rev-vdW-DF2 gives the reaction 2 Ni(CH2CHCH2)Cp(g) + SiH2Cl2(g) → Ni2Si(s) + 2 CpH(g) + 2 CH2CCH2(g) + 2 HCl(g) (remark: this method missed its lab check, putting depositions too far uphill) a reaction energy (electronic) of 1.56 eV, a reaction free energy ΔG(T = 200 °C, p_i = 1 bar for each gas) of -0.80 eV, a reaction free energy ΔG(T = 300 °C, p_i = 1 bar for each gas) of -1.25 eV and a reaction free energy ΔG(T = 400 °C, p_i = 1 bar for each gas) of -1.69 eV.

unimolecular rate theory on PBE0-D3(BJ) predicts that gaseous CH3C(CH3)2CH3 (10 Pa in N2 carrier gas at 100 Pa) (remark: the same calculation in ωB97M-V missed its lab check on main-group rates) has a log10 of an upper bound on the total one-step unimolecular decomposition rate in s⁻¹ at 100 °C of -27.7, a log10 of an upper bound on the total one-step unimolecular decomposition rate in s⁻¹ at 200 °C of -17.5, a log10 of an upper bound on the total one-step unimolecular decomposition rate in s⁻¹ at 300 °C of -10.9, a log10 of an upper bound on the total one-step unimolecular decomposition rate in s⁻¹ at 400 °C of -6.2 and a temperature at which the upper bound on the total single-step unimolecular decomposition rate constant reaches 0.01 s⁻¹ of 525 °C.